{"formula": "C₅H₈N₄O₄", "sg": "Cc", "case": "at 6 GPa", "xc": "DSH", "calculated energy band gap [eV]": 6.59}
{"formula": "PtNi5Si6", "sg": "Pmm2", "xc": "DFT-HSE06", "calculated energy band gap [eV]": 0.00}
{"formula": "palladium aluminum chloride (PdAlCl₆)", "sg": "P-1", "case": "lattice parameters set to PdGaCl₆ values", "xc": "DFT-PBEsol", "calculated energy band gap [eV]": 0.00}
{"formula": "Al₅Sb₃Te₃", "sg": "Pmm2", "xc": "DFT-HSE06", "calculated energy band gap [eV]": 1.48}
{"formula": "gold palladium germanide (Au₄Pd₄Ge)", "sg": "I4/mmm", "xc": "OFR2", "calculated energy band gap [eV]": 0.00}
{"formula": "SrCa2Te3", "sg": "P-3m1", "xc": "DFT-HSE06", "calculated energy band gap [eV]": 2.37}
{"formula": "Ti2Zr2O", "sg": "P4/mmm", "case": "+1.6% biaxial strain in the (110) plane", "xc": "DFT-PBEsol", "calculated energy band gap [eV]": 0.00}
{"formula": "indium(III) selenide", "sg": "R-3m", "case": "at 2 GPa", "xc": "DFT-HSE06", "calculated energy band gap [eV]": 0.00, "expt.": "In2Se3 (β, R-3m) at ambient pressure: band gap = 1.42 eV (single crystal, extrapolated to 0 K, assuming intrinsic conduction, electrical conductivity)"}